Relaxed structures from a DFT study of interstitial O in amorphous In-Ga-Zn oxide (In:Ga:Zn = 3:2:1)

They can include metastable forms and reference structures, such as a clean host or a free molecule. Learned potentials proposed many of the starting structures, and made any amorphous part.

A periodic cell (Ga24In36O103Zn12, charge -2), relaxed in r2SCAN:
175
Lattice="13.0886 0 0 0 13.0886 0 0 0 13.0886" pbc="T T T"
O 3.179 10.811 0.002
O 2.789 0.613 0.057
O 5.123 2.902 0.137
Ga 7.694 8.292 0.311
O 10.618 0.424 0.426
O 3.723 5.359 0.487
In 12.623 7.331 0.632
O 3.423 8.184 0.779
O 0.074 1.174 0.918
O 10.83 8.384 0.856
O 11.56 5.161 0.986
In 7.225 11.556 1.017
O 8.004 4.819 1.208
O 0.622 9.215 1.246
O 5.536 10.4 1.204
O 5.644 0.101 1.431
Ga 1.817 1.445 1.382
Ga 8.248 2.926 1.423
In 3.744 12.161 1.478
O 11.242 11.055 1.605
O 10.033 2.944 1.689
Zn 11.533 1.8 1.824
In 4.149 3.739 1.762
In 0.588 4.689 1.794
O 2.071 3.217 1.883
Zn 4.284 6.741 1.914
O 7.865 7.629 2.05
Zn 2.31 8.868 2.337
Zn 10.216 12.51 2.251
O 5.451 5.263 2.522
Ga 7.158 5.942 2.52
O 0.085 6.541 2.569
O 8.435 11.854 2.617
O 2.712 0.51 2.703
In 9.839 8.153 2.72
In 10.571 4.526 2.841
In 12.655 10.172 2.84
O 3.373 10.592 2.938
Zn 5.917 1.26 3.03
O 7.45 2.473 2.994
Zn 5.149 9.76 3.026
O 12.431 3.498 3.052
O 2.858 7.113 3.241
O 11.32 0.598 3.337
O 4.537 2.64 3.59
O 10.123 6.318 3.585
O 5.37 7.967 3.683
O 0.582 11.778 3.788
O 11.054 9.343 3.882
O 1.093 9.153 3.967
Ga 12.803 0.187 4.241
O 7.299 5.499 4.312
Ga 7.741 12.078 4.335
In 0.924 7.047 4.401
O 6.452 10.549 4.377
O 6.046 13.013 4.384
In 3.013 1.45 4.588
O 8.837 0.523 4.684
O 0.844 1.621 4.735
Ga 8.416 2.316 4.727
Ga 0.144 3.373 4.681
O 9.647 3.731 4.71
In 5.747 4.11 4.768
Ga 3.975 7.168 4.789
O 8.699 8.262 4.826
In 2.252 10.791 4.759
O 1.211 4.84 4.862
O 4.064 5.273 5.011
In 8.957 6.144 5.349
In 6.715 8.658 5.283
Ga 5.137 11.692 5.417
O 3.362 12.637 5.442
O 6.77 2.507 5.574
In 10.156 9.549 5.71
O 4.115 10.155 5.78
O 8.807 11.263 5.775
O 2.445 7.372 5.913
Ga 2.682 4.625 5.998
O 12.168 13.057 6.017
O 12.808 7.465 6.124
O 12.255 3.207 6.222
In 10.066 0.021 6.3
O 2.756 2.775 6.281
O 5.184 7.497 6.262
Ga 10.493 3.634 6.597
O 10.456 5.477 6.582
O 1.241 10.556 6.643
Zn 5.977 1.174 6.663
O 9.417 2.138 6.713
O 11.325 10.718 6.915
O 6.074 12.331 6.926
O 5.728 4.462 7.091
O 7.8 6.671 7.096
In 0.133 1.605 7.174
In 1.273 8.551 7.188
Ga 12.915 11.633 7.181
Ga 6.044 6.234 7.316
Ga 11.554 6.789 7.273
O 6.78 9.389 7.341
O 10.308 8.194 7.432
Zn 4.681 9.199 7.395
Zn 3.036 12.47 7.419
In 7.727 11.296 7.744
O 4.192 1.014 7.816
O 2.516 5.03 7.794
O 1.161 12.955 7.785
O 9.174 12.891 8.184
O 11.628 1.115 8.42
O 6.656 1.677 8.532
In 8.285 8.175 8.509
In 2.98 2.574 8.584
Ga 6.134 3.501 8.642
Zn 0.68 4.819 8.557
O 3.064 8.566 8.573
In 8.761 1.942 8.725
O 0.825 2.911 8.734
O 10.468 3.667 8.748
O 12.286 5.969 8.727
O 3.994 11.305 8.701
O 13.035 8.659 8.818
O 5.42 6.843 8.921
In 11.199 9.683 8.869
O 9.13 10.143 8.935
In 3.344 6.429 9.105
O 12.348 11.514 9.088
O 7.84 3.916 9.197
In 5.315 12.997 9.268
O 4.57 3.666 9.601
Ga 9.351 4.837 9.643
O 6.859 11.712 9.626
O 9.408 6.66 9.67
In 10.711 12.724 9.722
Ga 3.325 10.026 9.847
O 2.394 0.926 10.012
In 11.799 2.451 9.99
In 0.913 12.564 9.981
O 1.509 5.801 10.207
In 13.03 7.233 10.307
O 9.801 1.439 10.505
O 7.515 8.638 10.453
O 1.803 10.767 10.54
In 5.864 7.437 10.929
In 8.08 10.692 10.923
O 12.511 0.621 11.02
O 10.867 9.022 10.967
O 4.9 0.868 11.101
O 3.986 6.36 11.091
O 4.423 9.228 11.096
Ga 9.973 7.452 11.259
O 9.925 11.67 11.357
O 12.415 3.702 11.48
Zn 1.18 4.277 11.534
Ga 3.183 1.445 11.569
O 2.759 3.251 11.627
O 9.54 4.534 11.568
O 6.505 5.377 11.564
In 4.622 4.365 11.742
O 11.579 6.551 11.72
O 0.953 8.124 11.944
Zn 9.163 0.66 12.23
Ga 11.232 4.8 12.334
O 7.477 12.551 12.323
O 12.71 11.38 12.385
Ga 8.049 5.245 12.477
In 2.557 6.805 12.517
O 8.709 7.009 12.514
In 1.293 10.157 12.518
In 6.137 1.134 12.713
Ga 12.283 0.043 12.789
In 10.801 10.289 12.805
O 7.945 2.121 12.93
O 0.905 5.62 13.046
O 5.953 8.062 12.956
Ga 4.53 9.44 12.983
O 8.411 9.962 13.064

A periodic cell (Ga24In36O103Zn12, charge -2), relaxed in HSE06:
175
Lattice="13.0886 0 0 0 13.0886 0 0 0 13.0886" pbc="T T T"
O 3.145 10.799 0.03
O 2.79 0.624 0.057
O 5.133 2.907 0.112
Ga 7.679 8.298 0.322
O 10.614 0.395 0.451
O 3.72 5.354 0.48
In 12.642 7.332 0.644
O 3.416 8.175 0.773
O 0.076 1.145 0.946
O 10.839 8.356 0.85
O 11.582 5.215 0.999
In 7.201 11.545 1.02
O 7.994 4.806 1.196
O 0.609 9.211 1.247
O 5.525 10.391 1.209
O 5.612 0.09 1.406
Ga 1.818 1.455 1.379
Ga 8.289 2.921 1.361
In 3.717 12.165 1.474
O 10.076 2.989 1.61
O 11.199 11 1.635
In 4.173 3.742 1.738
Zn 11.527 1.784 1.838
In 0.619 4.704 1.803
O 2.086 3.228 1.861
Zn 4.264 6.728 1.914
O 7.879 7.607 2.046
Zn 2.304 8.882 2.333
Zn 10.214 12.49 2.261
O 5.46 5.28 2.51
Ga 7.177 5.92 2.527
O 0.121 6.542 2.581
O 8.407 11.876 2.606
O 2.714 0.524 2.7
In 9.854 8.123 2.703
In 10.602 4.537 2.812
O 7.479 2.411 2.903
In 12.645 10.165 2.852
O 3.363 10.611 2.944
Zn 5.897 1.254 2.996
Zn 5.141 9.78 3.042
O 12.458 3.521 3.054
O 2.879 7.146 3.25
O 11.326 0.587 3.353
O 4.551 2.66 3.562
O 10.072 6.292 3.587
O 5.389 8.005 3.729
O 0.549 11.769 3.831
O 11.056 9.29 3.883
O 1.084 9.167 3.96
Ga 12.802 0.195 4.278
O 7.337 5.437 4.306
Ga 7.733 12.077 4.331
In 0.949 7.061 4.405
O 6.454 10.576 4.387
O 6.043 13.031 4.374
In 3.035 1.457 4.579
Ga 8.374 2.296 4.602
O 9.689 3.619 4.601
O 8.817 0.523 4.684
Ga 0.189 3.367 4.675
O 0.867 1.617 4.751
In 5.731 4.126 4.792
Ga 3.987 7.218 4.806
O 8.674 8.289 4.836
In 2.247 10.791 4.763
O 1.251 4.831 4.862
O 4.096 5.329 5.028
In 6.701 8.709 5.316
In 8.918 6.22 5.367
Ga 5.135 11.727 5.417
O 3.359 12.652 5.44
O 6.783 2.521 5.521
In 10.163 9.545 5.702
O 4.122 10.191 5.773
O 8.842 11.273 5.768
O 2.446 7.468 5.885
Ga 2.724 4.635 5.994
O 12.822 7.416 6.13
O 12.133 13.068 6.053
O 2.913 2.804 6.242
O 12.261 3.193 6.189
In 10.037 0.059 6.284
O 5.179 7.543 6.299
Ga 10.479 3.608 6.375
O 10.414 5.434 6.539
Zn 6.039 1.179 6.657
O 9.457 2.148 6.741
O 1.254 10.557 6.652
O 11.391 10.626 6.905
O 6.115 12.337 6.908
O 5.768 4.484 7.092
O 7.782 6.702 7.111
In 0.077 1.611 7.234
Ga 11.539 6.741 7.247
In 1.247 8.553 7.191
Ga 12.915 11.625 7.185
Ga 6.027 6.263 7.333
O 10.305 8.156 7.41
Zn 4.661 9.264 7.412
O 6.799 9.418 7.351
Zn 3.026 12.457 7.423
O 2.514 5.148 7.743
In 7.757 11.304 7.74
O 4.216 0.97 7.832
O 1.142 12.954 7.785
O 9.195 12.902 8.167
O 11.655 1.13 8.528
O 6.691 1.699 8.504
Zn 0.706 4.817 8.52
In 8.289 8.188 8.519
In 3.022 2.526 8.562
O 0.948 2.923 8.623
Ga 6.144 3.511 8.64
O 3.035 8.577 8.59
In 8.793 1.995 8.735
O 12.293 5.954 8.699
O 4.011 11.274 8.695
O 13.04 8.641 8.839
O 10.443 3.643 8.897
O 5.402 6.835 8.943
In 11.211 9.652 8.858
O 9.155 10.139 8.923
In 3.327 6.463 9.109
O 12.323 11.512 9.087
O 7.821 3.933 9.246
In 5.337 12.981 9.262
O 4.57 3.637 9.582
O 6.894 11.73 9.613
Ga 9.334 4.845 9.695
O 9.388 6.669 9.691
In 10.68 12.69 9.716
Ga 3.295 10.033 9.858
O 2.377 0.917 10.017
In 0.88 12.586 9.973
In 11.675 2.419 10.13
O 1.498 5.781 10.201
In 13.034 7.198 10.298
O 7.474 8.665 10.428
O 9.759 1.377 10.523
O 1.791 10.805 10.554
In 5.843 7.449 10.932
In 8.069 10.681 10.925
O 10.845 9.029 10.973
O 12.502 0.598 11.069
O 4.897 0.847 11.09
O 3.965 6.359 11.088
O 4.389 9.236 11.108
Ga 9.981 7.451 11.27
O 9.904 11.657 11.367
O 12.409 3.681 11.543
Zn 1.181 4.269 11.538
Ga 3.182 1.438 11.559
O 2.767 3.243 11.627
O 9.529 4.559 11.622
O 6.479 5.4 11.58
In 4.611 4.367 11.725
O 11.583 6.546 11.704
O 0.953 8.115 11.935
Zn 9.146 0.582 12.247
O 7.437 12.512 12.326
Ga 11.233 4.816 12.361
O 12.684 11.347 12.439
Ga 8.026 5.28 12.484
In 2.557 6.806 12.518
O 8.691 7.033 12.505
In 1.274 10.145 12.511
In 6.124 1.121 12.702
Ga 12.281 0.015 12.824
In 10.786 10.271 12.817
O 7.94 2.066 12.915
O 5.948 8.081 12.944
Ga 4.511 9.442 12.99
O 0.915 5.628 13.056
O 8.399 9.959 13.074

A periodic cell (Ga24In36O102Zn12), relaxed in r2SCAN:
174
Lattice="13.0886 0 0 0 13.0886 0 0 0 13.0886" pbc="T T T"
O 2.797 0.652 0.044
O 8.329 9.927 0.027
O 5.119 2.92 0.114
Ga 7.617 8.256 0.344
O 10.619 0.388 0.442
O 3.752 5.394 0.404
In 12.652 7.344 0.593
O 3.261 8.203 0.643
O 10.818 8.338 0.827
O 0.093 1.222 0.867
O 11.617 5.297 1.026
In 7.158 11.52 1.089
O 8.027 4.732 1.173
O 0.569 9.259 1.21
O 5.483 10.321 1.193
Ga 1.831 1.506 1.36
Ga 8.35 2.84 1.369
O 10.151 3.04 1.44
Zn 4.64 6.891 1.44
O 5.62 0.088 1.45
In 3.696 12.213 1.459
In 4.209 3.826 1.748
In 0.63 4.687 1.739
O 11.033 10.918 1.733
Zn 11.555 1.816 1.785
O 2.139 3.263 1.857
O 7.833 7.595 2.088
Zn 2.336 8.92 2.248
Zn 10.193 12.531 2.266
O 5.489 5.394 2.442
O 0.571 6.631 2.438
Ga 7.256 5.843 2.489
O 2.688 0.564 2.691
In 9.862 8.157 2.699
O 8.397 11.886 2.658
In 10.56 4.496 2.809
In 12.645 10.173 2.812
O 3.292 10.707 2.905
Zn 5.981 1.263 3.035
O 7.666 2.26 2.952
O 12.453 3.538 3.005
Zn 4.993 9.711 3.023
O 4.159 7.942 3.165
O 11.316 0.646 3.308
O 4.623 2.682 3.557
O 10.181 6.305 3.567
O 0.528 11.772 3.768
O 1.187 9.094 3.857
O 11.245 9.124 3.948
Ga 12.829 0.243 4.181
O 7.389 5.37 4.266
O 6.273 10.46 4.261
In 0.702 7.095 4.439
Ga 7.738 12.04 4.379
O 6.078 12.988 4.388
In 3.032 1.516 4.543
O 0.87 1.684 4.656
Ga 0.125 3.404 4.651
O 9.75 3.623 4.652
O 8.771 8.28 4.742
In 2.203 10.81 4.731
Ga 8.487 2.222 4.751
In 5.75 4.134 4.814
O 1.152 4.911 4.813
Ga 3.999 7.192 4.825
O 8.881 0.379 4.9
O 3.997 5.306 4.872
In 8.957 6.207 5.31
Ga 5.065 11.723 5.361
O 3.333 12.686 5.411
O 6.798 2.481 5.515
In 7.004 9.002 5.535
O 2.413 7.415 5.731
In 10.237 9.569 5.681
O 5.492 7.526 5.833
O 4.035 10.2 5.806
O 8.465 10.888 5.762
Ga 2.634 4.669 5.924
O 12.286 0.07 5.98
O 2.789 2.835 6.245
O 12.29 3.251 6.232
O 12.8 7.478 6.2
In 10.232 0.126 6.465
Ga 10.511 3.666 6.55
O 1.087 10.502 6.548
Zn 6.021 1.149 6.627
O 10.422 5.51 6.567
O 9.423 2.188 6.728
O 11.113 11.029 6.832
O 6.016 12.304 6.917
O 5.804 4.607 6.985
O 7.858 6.878 7.061
Ga 12.869 11.661 7.139
In 0.175 1.635 7.176
Ga 6.1 6.403 7.199
In 1.3 8.548 7.213
Ga 11.504 6.813 7.324
O 10.346 8.292 7.445
Zn 3.033 12.517 7.392
O 6.655 9.451 7.561
Zn 4.671 9.632 7.55
O 2.426 5.183 7.673
O 4.176 1.021 7.805
In 7.717 11.36 7.8
O 1.155 12.923 7.783
O 9.125 12.933 8.207
O 11.609 1.098 8.371
O 6.629 1.765 8.471
Ga 6.146 3.608 8.545
Zn 0.665 4.835 8.511
In 2.993 2.575 8.607
In 8.275 8.224 8.63
O 3.026 8.573 8.556
In 8.725 2.007 8.738
O 0.865 2.926 8.723
O 12.239 5.942 8.737
O 3.966 11.255 8.682
O 10.46 3.682 8.758
O 5.414 6.917 8.807
O 12.989 8.653 8.806
In 11.167 9.698 8.939
In 3.371 6.401 9.046
O 9.099 10.177 8.997
O 12.299 11.503 9.051
O 7.838 4.001 9.156
In 5.293 13.049 9.261
O 4.555 3.799 9.463
Ga 9.372 4.878 9.653
O 9.412 6.711 9.705
O 6.827 11.781 9.657
In 10.669 12.718 9.74
Ga 3.257 10.003 9.873
In 0.89 12.563 9.941
O 2.416 0.872 9.99
In 11.727 2.444 9.992
O 1.515 5.807 10.175
In 13.004 7.21 10.287
O 9.775 1.438 10.498
O 7.449 8.674 10.544
O 1.735 10.753 10.525
In 5.83 7.429 10.916
O 12.478 0.597 10.979
O 3.995 6.364 11.024
O 10.826 9.043 11.015
In 7.994 10.737 11.002
O 4.917 0.943 11.073
O 4.42 9.239 11.087
Ga 9.973 7.455 11.342
O 9.87 11.694 11.394
Ga 3.18 1.44 11.544
O 2.773 3.248 11.473
O 12.38 3.657 11.505
Zn 1.149 4.222 11.455
O 6.498 5.377 11.528
O 9.553 4.548 11.571
In 4.627 4.35 11.683
O 11.57 6.534 11.715
O 0.891 8.119 11.926
Zn 9.149 0.586 12.234
Ga 11.242 4.794 12.39
In 2.494 6.754 12.403
O 7.417 12.493 12.373
Ga 8.037 5.216 12.453
O 8.655 6.995 12.537
In 1.238 10.164 12.504
O 12.644 11.385 12.476
In 6.116 1.122 12.732
Ga 12.282 0.076 12.769
O 7.95 2.06 12.891
In 10.746 10.295 12.851
O 0.891 5.544 12.951
Ga 4.43 9.481 12.954
O 5.84 7.925 13.062
O 3.127 10.868 13.053
